| crystal | case | theory | remark | result |
|---|---|---|---|---|
| MoF6/m-HfO2(-111) adsorption system, fluorinated surface with 18.3 fluorine atoms/nm² | molecularly adsorbed at 0.76 per nm² | HSE06-D3//r2SCAN+rVV10 | not checked against measurements; the surface is metastable, as it has a lower form; a bond of the surface opens | adsorption energy (negative if bound) -0.56 eV |
| SiCl4 adsorbed on Si-terminated IrSi(011) (axes b < a < c) | - | optB88-vdW//rev-vdW-DF2 | the same calculation in rev-vdW-DF2 missed its lab check | adsorption energy (negative if bound) -0.55 eV; formation energy (against HCl(g), SiH4(g) and H2(g)) -3.80 eV |
| SiH3(NiPr2) adsorbate on 4H-SiC(0001) with a complete Si–H termination layer | molecularly adsorbed at 1.02 per nm² | rev-vdW-DF2//r2SCAN+rVV10 | not checked against measurements | adsorption energy (negative if bound) -0.41 eV |
| PhSH adsorbed on β-Si3N4(0001) with 6.0 F and 6.0 NH per nm² | molecularly adsorbed at 0.67 per nm² | RPBE-D3//r2SCAN+rVV10 | not checked against measurements | adsorption energy (negative if bound) -0.51 eV |
| adsorbed cyclo-CH2CH2CH2CH2CHCH on the (10-11) surface of ruthenium | - | r2SCAN+rVV10//rev-vdW-DF2 | the same calculation in rev-vdW-DF2 missed its lab check | adsorption energy (negative if bound) -2.01 eV; formation energy (against CH4(g) and H2(g)) 3.91 eV |
| Mo(CO)6 adsorbed on bare β-Ga2O3(010) | coverage 0.73 per nm², intact | HSE06-D3//r2SCAN+rVV10 | not checked against measurements; the surface is metastable, as it has a lower form | adsorption energy (negative if bound) -1.67 eV |
| amorphous Al2O3 with 7.2 F per nm², with adsorbed F2 | molecularly adsorbed at 0.90 per nm² | ωB97M-V//r2SCAN+rVV10 | not checked against measurements; one small patch, and a learned potential made the glass; the surface is metastable, as it has a lower form; at best metastable, as a reacted form is lower in r2SCAN+rVV10 | adsorption energy (negative if bound) -0.11 eV |
| (benzene)(1,3-cyclohexadiene)ruthenium adsorbed on amorphous SiO2 with 4.1 F per nm² | coverage 0.69 per nm², intact | r2SCAN+rVV10 | not checked against measurements; one small patch, and a learned potential made the glass; the surface is metastable, as it has a lower form | adsorption energy (negative if bound) -0.68 eV |
| SiF2 adsorbed on Si-terminated tetragonal WSi2(112) | - | rev-vdW-DF2 | this method missed its lab check | adsorption energy (negative if bound) -1.85 eV; formation energy (against HF(g), SiH4(g) and H2(g)) -2.95 eV |
| HfCp2Cl2 adsorbed on Si(100)-(2×1), with one H on each dimer atom | molecularly adsorbed at 0.85 per nm² | RPBE-D3//r2SCAN+rVV10 | not checked against measurements | adsorption energy (negative if bound) -0.54 eV |
| SiH3Br adsorbed on Si-terminated ZrSi2(021) (axes c < a < b) | - | rev-vdW-DF2 | this method missed its lab check | adsorption energy (negative if bound) -0.53 eV; formation energy (against SiH4(g), HBr(g) and H2(g)) -1.27 eV |
| HF adsorbed on germanium (100)-(2×1) terminated with one H per dimer atom | molecularly adsorbed at 0.78 per nm² | ωB97M-V//r2SCAN+rVV10 | not checked against measurements | adsorption energy (negative if bound) -0.22 eV |
| atomic oxygen adsorbed on the clean (110) facet of W | adsorbate density 0.88 nm^-2 | rev-vdW-DF2 | the same calculation in r2SCAN+rVV10 missed its lab check | adsorption energy (negative if bound) -7.38 eV; adsorption energy (against half a free O2 molecule) -4.29 eV |
| SiH2(NHtBu)2 adsorbed on TiN(111), with a full layer of O in the places of the next N | coverage 0.68 per nm², intact | vdW-DF2 | not checked against measurements; an idealized termination; at best metastable, as a reacted form is lower in r2SCAN+rVV10; a bond of the surface opens | adsorption energy (negative if bound) -1.89 eV |
| SiH2Cl2 adsorbed on diamond(100)-(2×1) with one H on each dimer atom | molecularly adsorbed at 0.99 per nm² | rev-vdW-DF2//r2SCAN+rVV10 | not checked against measurements | adsorption energy (negative if bound) -0.27 eV |
| ZnEt2 adsorbed on bare C54-TiSi2(001) | molecularly adsorbed at 0.64 per nm² | rev-vdW-DF2 | not checked against measurements; the thin slab distorts; the surface is metastable, as it has a lower form | adsorption energy (negative if bound) -1.99 eV |
| SiF4 adsorbed on θ-TaN(0001), with a full layer of NH in the places of the next N | coverage 1.12 per nm², intact | r2SCAN+rVV10 | not checked against measurements; an idealized termination | adsorption energy (negative if bound) -0.27 eV |
| HF/anatase-TiO2(101), clean surface | molecularly adsorbed at 0.86 per nm² | RPA+rSE@PBEsol//r2SCAN+rVV10 | not checked against measurements | adsorption energy (negative if bound) -0.79 eV |
| AlMe3 adsorbed on bare InAs(110) | molecularly adsorbed at 0.64 per nm² | HSE06-D3//r2SCAN+rVV10 | the same calculation in r2SCAN+rVV10 missed its lab check; counts from the monomer, though the vapour can be largely dimers | adsorption energy (negative if bound) -1.40 eV |
| SiCl4 adsorbate on Ir(111) | - | optB88-vdW//rev-vdW-DF2 | the same calculation in rev-vdW-DF2 missed its lab check | adsorption energy (negative if bound) -0.59 eV; formation energy (against HCl(g), SiH4(g) and H2(g)) -3.85 eV |
| SiMe3(NMe2) adsorbed on a free monolayer of WS2 | coverage 0.72 per nm², intact | rev-vdW-DF2//r2SCAN+rVV10 | not checked against measurements | adsorption energy (negative if bound) -0.53 eV |
| Ni(CO)4 on Al/Ni-terminated NiAl(110) in the presence of preadsorbed C2H5 (4.3 × 10¹⁴ cm⁻²) | surface cell area 0.94 nm² | optB88-vdW//rev-vdW-DF2 | the same calculation in rev-vdW-DF2 missed its lab check on clean surfaces | adsorption energy (negative if bound) -0.31 eV |
| MoCl5 adsorbed on Si-terminated tetragonal MoSi2(112) precovered with 7.3 H per nm² | 1.24 nm² cell | RPBE//rev-vdW-DF2 | the same calculation in rev-vdW-DF2 missed its lab check on clean surfaces; the layer rearranges into a higher form than its reference, and a lower one may exist; it may split as it lands | adsorption energy (negative if bound) -0.75 eV |
| O2/HfSi(210) (Si termination, lattice parameters b < c < a) | - | r2SCAN+rVV10//rev-vdW-DF2 | the same calculation in rev-vdW-DF2 missed its lab check; some starts fell apart, so it may be short-lived | adsorption energy (negative if bound) -2.75 eV; formation energy (against H2O(g) and H2(g)) 2.22 eV |
| V(NEtMe)4 adsorbed on bare Cu(111) | molecularly adsorbed at 0.67 per nm² | r2SCAN+rVV10 | this method missed its lab check | adsorption energy (negative if bound) -1.30 eV |
| cyclo-[CH(SiI3)CHCHCHCH] on Si-terminated TaSi2(10-12) | - | optB88-vdW//rev-vdW-DF2 | the same calculation in rev-vdW-DF2 missed its lab check | adsorption energy (negative if bound) -1.48 eV; formation energy (against HI(g), SiH4(g), CH4(g) and H2(g)) 2.23 eV |
| H2S on hydroxylated monoclinic ZrO2(-111) with 4.5 bridging OH per nm² | molecularly adsorbed at 0.75 per nm² | r2SCAN+rVV10 | not checked against measurements; at best metastable, as a reacted form is lower in r2SCAN+rVV10 | adsorption energy (negative if bound) -0.72 eV |
| Al(C2H5)2Br adsorbate on Al-terminated γ-TiAl (110) | - | r2SCAN+rVV10//rev-vdW-DF2 | the same calculation in rev-vdW-DF2 missed its lab check; some starts fell apart, so it may be short-lived; the slab's lower magnetic state isn't used | adsorption energy (negative if bound) -1.69 eV; formation energy (against Al(s), HBr(g), CH4(g) and H2(g)) 0.31 eV |
| HF adsorbed on AlN(0001) with 3/4 ML F (three F per four top Al atoms) | molecularly adsorbed at 1.00 per nm² | HSE06-D3//r2SCAN+rVV10 | not checked against measurements; partly dissociated, with a bond stretched by over 18%; the slab has an unscreened polarization field; a bond of the surface opens | adsorption energy (negative if bound) -1.58 eV |
| MeNH2 adsorbed on bare Rh(111) | molecularly adsorbed at 1.01 per nm² | rev-vdW-DF2 | the same calculation in r2SCAN+rVV10 missed its lab check | adsorption energy (negative if bound) -1.34 eV |
| HNMe2 adsorbed on hydroxylated bixbyite Y2O3(111), with 3.1 bridging OH per nm² | molecularly adsorbed at 0.52 per nm² | r2SCAN+rVV10 in VASP | not checked against measurements | adsorption energy (negative if bound) -1.09 eV |
| adsorbed cyclo-CH(CH2CH3)CH2CH2CH2CH2CH2 on the (110) surface of molybdenum | - | RPBE//rev-vdW-DF2 | the same calculation in rev-vdW-DF2 missed its lab check | adsorption energy (negative if bound) 0.47 eV; formation energy (against CH4(g) and H2(g)) 6.77 eV |